AgSbSe2 [R-3m], (11-23) surface | r2SCAN meta-GGA (remark: perhaps lowered by a distortion) | surface energy: 0.29 J/m²
Tl2CdBr2Cl2 [Ama2], (111) surface | r2SCAN+rVV10 | surface energy: 0.24 J/m²
lithium metavanadate(20-25) [R-3, No. 148] | r2SCAN meta-GGA | surface energy: 0.53 J/m²
tetragonal barium carbodiimide(001) | r2SCAN meta-GGA | surface energy: 0.68 J/m²
Pb₂La₂O₇(111) [Fd-3m, No. 227] | r2SCAN meta-GGA (remark: may be polar) | surface energy: 1.15 J/m²
Zr5Sb3S [P63/mcm], (10-11) surface | r2SCAN+rVV10 | surface energy: 1.37 J/m²
Mo₂(PO₄)₃(101) [P1, No. 1] | r2SCAN+U | surface energy: 0.86 J/m²
Ca₄Mg₃(110) [I4/mmm, No. 139] | r2SCAN meta-GGA | surface energy: 0.59 J/m²
SrPd₃In₂(11-21) [P6/mmm, No. 191] | r2SCAN+rVV10 | surface energy: 1.23 J/m²
orthorhombic potassium sulfocyanide(102) | r2SCAN+rVV10 | surface energy: 0.26 J/m²
Ag₄HgGe₂S₇(11-1) [Cc, No. 9] | r2SCAN meta-GGA (remark: may be polar) | surface energy: 0.32 J/m²
LaLu₇Bi₈O₃₂(211) [I4, No. 79] | r2SCAN meta-GGA (remark: may be polar) | surface energy: 1.15 J/m²
Mg₄Mn₅Te₃O₁₈(100) [P-1, No. 2] | r2SCAN meta-GGA (remark: may be polar) | surface energy: 0.96 J/m²
Mo₄N₃(121) [Imm2, No. 44] | r2SCAN meta-GGA | surface energy: 2.52 J/m²
Ti₂Sn₃O₁₀(010) [Cmm2, No. 35] | r2SCAN+rVV10 | surface energy: 1.16 J/m²
Nd₂Nb₃Si₄(20-1) [P2₁/c, No. 14] | r2SCAN meta-GGA | surface energy: 1.80 J/m²